Simulation summary

According to DD-RSH-CAM, a Hᵢ center in BaTi₂F₁₀ in C2/c has a (0/+) thermodynamic transition level above the valence band edge of 7.15 eV and a (0/+) thermodynamic transition level below the conduction band edge of 2.67 eV.
At the r2SCAN+U level, the (100) facet of NiNb₂O₆ in P4₂/mnm (outermost layer 3 O, subsurface NiNb₂) shows a perpendicular relaxation of the outermost oxygen atoms away from the slab's central plane of 0.07 Å.
According to r2SCAN, the (101) facet of tetragonal double perovskite Sr₂ZnWO₆ (outermost layer half a plane of Zn, subsurface O, from the bulk band edges) has a CBM depth below vacuum of 1.76 eV.
At the PBE0 level, Ca on Hf's site next to Si on Hf's site in monoclinic HfO2 in P21/c shows a binding energy Eb (> 0 is attractive) for (Ca_{Hf}–Si_{Hf})′′ from Ca_{Hf}′′ + Si_{Hf}× of 0.72 eV.
According to r2SCAN, a randomly substituted solid solution of LaCu₀.₃₇₅Al₀.₆₂₅O₃ in R-3c has an E_mix of 23.9 meV atom⁻¹, an interaction parameter Ω of 0.509 eV per shared site, a net spin magnetic moment per atom of 0.00 μ_B/atom, a calculated density of 6.77 g cm⁻³ and a volume expansion relative to Vegard's rule of 0.4 %.
According to r2SCAN+U, the (11-20) facet of VSiF₆ in R-3 (outermost layer F, subsurface F and F) has a surface energy of 0.91 J/m².
According to r2SCAN, the (10-11) facet of Ba₆In₅N in R-3c (outermost layer In, subsurface In, Ba, BaIn (out of Ba₂In) and Ba) has a work function φ of 2.80 eV.
At the r2SCAN+rVV10 level, the (0001) facet of 2H-MoTe₂ (outermost layer Te, subsurface Mo) shows a perpendicular relaxation of the outermost tellurium atoms away from the slab's central plane of 0.00 Å.